the elementary step CH₃CH₂I(ad) → CH₃CHI(ad) + H(ad) on acac-modified Rh(111) (ligand density 1.9 nm⁻²) (1.57 nm² cell, acac: acetylacetonate) was studied in harmonic transition-state theory on optB88-vdW//rev-vdW-DF2 (remark: the same calculation in rev-vdW-DF2 missed its lab check on clean surfaces' barriers), where its log10 of the forward rate constant in s⁻¹ at 200 °C equals 3.2, its log10 of the forward rate constant in s⁻¹ at 300 °C equals 4.7, its log10 of the forward rate constant in s⁻¹ at 400 °C equals 5.8 and its log10 of the reverse rate constant in s⁻¹ at 300 °C, per site at unit coverages equals 5.7. Within harmonic transition-state theory on r2SCAN+rVV10//rev-vdW-DF2, the reaction HCOOH* → COOH* + H* on Ir(111) precovered with 7.8 Cl per nm² (1.03 nm² cell) (remark: the same calculation in rev-vdW-DF2 missed its lab check on clean surfaces' barriers; the layer rearranges into a higher form than its reference, and a lower one may exist; the search may have missed a lower arrangement of the layer) is found to have a log10 of the forward rate constant in s⁻¹ at 200 °C of 6.1, a log10 of the forward rate constant in s⁻¹ at 300 °C of 6.8, a log10 of the forward rate constant in s⁻¹ at 400 °C of 7.3, a log10 of the reverse rate constant in s⁻¹ at 300 °C, per site at unit coverages of 4.8 and a log10 of the reactive sticking probability at 300 °C, assuming no blocking by the layer of -5.9.